DFT results

Compound & Symmetry & System & Theory & Result \\
\hline
V8CN2 & C2/m, monoclinic & - & r2SCAN meta-GGA & mean interband ε2 from 800 to 2500 nm 49 \\
ZrSe5 & Cmcm, orthorhombic & - & r²SCAN+rVV10 & electrons per atom (filled shells, Zr 4d) 2.9; electrons per atom (filled shells, Se 4p) 4.2; band centre from the Fermi level (filled shells, Se 4p) -3.42 eV \\
Nb6TaSb & Pm-3, cubic & - & r2SCAN meta-GGA & interband ε2 (0.5 eV) 135; interband ε2 (0.75 eV) 102; interband ε2 (1 eV) 70; interband ε2 (1.25 eV) 61; interband ε2 (1.5 eV) 41; interband ε2 (2 eV) 27 \\
(NH4)2C4O4 & P2_1/c, monoclinic & - & r²SCAN+rVV10 & electrons per atom (filled shells, C 2p) 2.2; band centre from the valence band top (filled shells, C 2p) -6.11 eV; electrons per atom (filled shells, H 1s) 0.5; band centre from the valence band top (filled shells, H 1s) -8.50 eV; electrons per atom (filled shells, O 2p) 4.7; band centre from the valence band top (filled shells, O 2p) -4.22 eV \\
WMoB2 & I41md & - & r2SCAN meta-GGA & field gradient Vzz (W) -2.88 ×10²¹ V/m²; field gradient's asymmetry (W) 0.74; field gradient Vzz (Mo) -1.38 ×10²¹ V/m²; field gradient's asymmetry (Mo) 0.67; quadrupole coupling size (Mo) 0.736 MHz; highest NQR line (Mo) 0.206 MHz \\
Sr8Pd5Au & I-4 & - & r2SCAN meta-GGA & mean Bader charge (Sr) 1.27 e; mean Bader charge (Pd) -1.73 e; mean Bader charge (Au) -1.55 e \\
ordered Mg1.5Zn0.5Ga & Cmmm, orthorhombic & - & r2SCAN meta-GGA & bulk modulus 56 GPa \\
In2PdTi3 & P4/mmm, tetragonal & - & r2SCAN meta-GGA & energy of formation -0.35 eV per atom \\
Pd3Rh3Fe2 & Pmmm, orthorhombic & - & r2SCAN meta-GGA & field gradient Vzz (Fe) 1.18 ×10²¹ V/m²; field gradient's asymmetry (Fe) 0.94 \\
ZnYNaCl6 & P-31c, trigonal & - & r²SCAN+rVV10 & volume 24.6 Å³ per atom \\
BaAuBi & I41md & - & r²SCAN+rVV10 & electrons per atom (filled shells, Ba 5p) 6.0; band centre from the Fermi level (filled shells, Ba 5p) -14.13 eV; electrons per atom (filled shells, Au 5d) 9.8; band centre from the Fermi level (filled shells, Au 5d) -4.71 eV; electrons per atom (filled shells, Bi 6s) 1.8; band centre from the Fermi level (filled shells, Bi 6s) -11.10 eV \\
CaAu6Zn3 & P1 & - & r2SCAN meta-GGA & colour CIELAB (L*) 87; colour CIELAB (a*) 3; colour CIELAB (b*) 11; colour CIELAB (C*) 12 \\
PaNiKS3 & Cmcm, orthorhombic & - & r2SCAN meta-GGA & band centre from the valence band top (filled shells, Pa 5f) -1.85 eV; electrons per atom (filled shells, S 3p) 4.5; band centre from the valence band top (filled shells, S 3p) -3.83 eV \\
C12H12HoNaO12 & C222_1, orthorhombic & - & r²SCAN+rVV10 shifted to the HSE06 gap & refractive index at long wavelengths 1.68; electronic permittivity 2.83; refractive index at 589 nm 1.72; birefringence at long wavelengths 0.205; birefringence at 589 nm 0.243; Abbe number 26 \\
NbV2Se4 & C2/m & - & r²SCAN shifted to the HSE06 gap & refractive index at 589 nm (at 57° from b) 3.07; refractive index at 589 nm (at 45° from c) 3.26; refractive index at 589 nm (at 31° from a) 3.76 \\
Mn3CrNb2 & R-3m, rhombohedral & - & r2SCAN meta-GGA & colour CIELAB (L*) 81; colour CIELAB (a*) 1; colour CIELAB (b*) 0.00; colour CIELAB (C*) 1 \\
Ru3DyB2 & P6/mmm, hexagonal & - & r2SCAN meta-GGA & quadrupole coupling size (B) 0.166 MHz; highest NQR line (B) 0.083 MHz \\
ZrU2Se6 & C2/m, monoclinic & - & r²SCAN+rVV10 & sizes of spin moments (with spin-orbit coupling, U) 1.85 μB; net spin moment (with spin-orbit coupling) 3.79 μB per formula unit \\
CuCrSe4 & P21/c & - & r2SCAN meta-GGA & states at the Fermi level per eV per atom of its element (Cu 3d) 0.15; states at the Fermi level per eV per atom of its element (Cr 3d) 0.42; states at the Fermi level per eV per atom of its element (Se 4p) 0.21 \\
C4H6CaN6O8P2 & P2_1/c, monoclinic & - & r²SCAN+rVV10 & gap slope with pressure -14.5 meV/GPa; computed gap slope with log volume 0.27 eV; computed least direct gap slope with log volume -0.02 eV; hydrostatic bulk modulus 18.9 GPa \\
RhNiNa4O6 & C2, monoclinic & - & r²SCAN+U & effective density of valence states at 300 K 4.6e+20 per cm³; distance to the next valence band of its spin 0.10 eV; distance to the valence top of the other spin 0.22 eV \\
NiRuAl2 & P4/mmm & - & r2SCAN meta-GGA & interband ε2 (3 eV) 11; interband ε2 (5 eV) 5.8 \\
BaSrSb4 & Pm & - & r²SCAN+rVV10 & states at the Fermi level per eV per atom of its element (Ba 5d) 0.035; states at the Fermi level per eV per atom of its element (Sr 4d) 0.024; states at the Fermi level per eV per atom of its element (Sb 5s) 0.006; states at the Fermi level per eV per atom of its element (Sb 5p) 0.064 \\
ordered Mg0.5Cd0.5PuO4 & Cmmm, orthorhombic & - & r2SCAN meta-GGA & computed band gap 0.66 eV \\
Pu2GaCsCl8 & P2/m, monoclinic & - & r²SCAN+rVV10 shifted to the HSE06 gap & refractive index at 589 nm (at 34° from c) 1.83; refractive index at 589 nm (along b) 1.84; refractive index at 589 nm (at 35° from a) 1.85 \\
ZnCoY3 & P-1, triclinic & - & r2SCAN meta-GGA & elastic constant (C11) 74.2 GPa; elastic constant (C12) 34.2 GPa; elastic constant (C13) 37.5 GPa; elastic constant (C22) 82.6 GPa; elastic constant (C23) 40.9 GPa; elastic constant (C33) 93.9 GPa \\
Rh5MgScP2 & P4/mmm, tetragonal & - & r2SCAN meta-GGA & reflectance (450 nm) 54 %; reflectance (550 nm) 62 %; reflectance (633 nm) 65 %; reflectance (650 nm) 65 % \\
ordered Ba0.5Sr0.5CuAs2 & Amm2, orthorhombic & - & r2SCAN meta-GGA & plasma frequency 5.05 eV; rms Fermi velocity 8.80 ×10⁵ m/s; resistivity times mean free path 17.8 ×10⁻¹⁶ Ω m²; lowest plasma frequency 1.19 eV; highest plasma frequency 6.87 eV; resistivity times mean free path along best axis 10.0 ×10⁻¹⁶ Ω m² \\
Mg3Au4Ga2 & C2/m & - & r2SCAN meta-GGA & width of hyperbolic range 0.00 eV; mean interband ε2 from 800 to 2500 nm 45 \\
Am2AtBr3 & P6_3mc, hexagonal & - & r²SCAN+rVV10 & band centre from the valence band top (filled shells, Br 4p) -4.86 eV \\
YNi3As2 & P-3m1 & - & r2SCAN meta-GGA & mean interband ε2 from 800 to 2500 nm 24 \\
PdIr3Ca2Ge4 & P-4m2, tetragonal & 193Ir Mössbauer spectrum & r2SCAN meta-GGA & mean isomer shift against Ir metal 0.52 mm/s \\